1. hydroxylated monoclinic ZrO2(-111), with 4.5 bridging OH per nm², surface Zr atom (bonded to 6 O and H; 1.6 Å below the adsorbate-free surface's top heavy atom) beside intact adsorbed SiHMe3, coverage 0.75 per nm²: HSE06 ΔSCF on r2SCAN+rVV10 geometries (remark: its lab check passed, but had no case like this; its calibration, in a metal, may not carry over; less sure for a transition metal in a compound) core-level Zr 3d5/2 binding energy (from the vacuum level of the adsorbate-free surface, calibrated to one measured line) 185.84 eV